With r2SCAN+rVV10, we obtain for the etch step (*Si)SiF3 + Cl2(g) → *SiCl + SiClF3(g) (Cl2 breaking the last Si-Si back bond; once the site has reacted with 2 F2) on (2×1)-reconstructed Si(100) surface with each dimer atom capped by a single F (computational cell spanning 1.18 nm² in the surface plane) (remark: may include the relief of strain in an etched pit) a length of the new Si-Cl bond in the product of 2.09 Å.
Calculations on the etch step (*N)3Si(NH2) + HCl(g) → (*N)3SiCl + NH3(g) (HCl replacing NH2) on amorphous Si3N4 with 4.3 NH2 and 4.3 NH per nm² (at the Si that starts bonded to N at 1.72, N at 1.75, N at 1.77 and N at 1.77 Å, whose 1.72 Å bond breaks, 1.16 nm² cell) with r2SCAN+rVV10 (remark: its edge-sharing tetrahedra may be unusually reactive; one patch of a glass that a learned potential made; one site of one small amorphous model; the surface is metastable, as it has a lower form) yield a length of the new Si-Cl bond in the product of 2.11 Å.
With r2SCAN+rVV10, we obtain for the etch step (*Ge)2SiCl2 + HCl(g) → (*Ge)SiCl3 + *GeH (HCl breaking the Si-Ge back bond; once the site has reacted with 1 Cl2) on Si0.5Ge0.5(100)(2×1) with two Cl per dimer (one on each atom) (site: Si, initial bonds: Cl 2.03 Å, Cl 2.09 Å, Ge 2.37 Å, Ge 2.43 Å, bond broken: 2.37 Å, cell area: 1.22 nm²) (remark: includes the strain of a crowded layer; one random arrangement of the alloy; other bonds change too) a length of the new Si-Cl bond in the product of 2.04 Å and a length of the new Ge-H bond in the product of 1.73 Å.